Computed values

DFT (PBEsol) gives P21/c HfO$_{2}$ with 3.12% of the cations replaced by Sr, charge-balanced by O vacancies at 1.56% site concentration (Hf$_{31}$SrO$_{63}$ SQS supercell, one configuration, matched to the polar phase's (001) plane at +2% biaxial strain, own lowest-energy orientation) (remark: not checked against measurements) a minimum pseudocubic lattice parameter of 5.123 Å, an intermediate pseudocubic lattice parameter of 5.131 Å and a longest pseudocubic lattice parameter of 5.345 Å.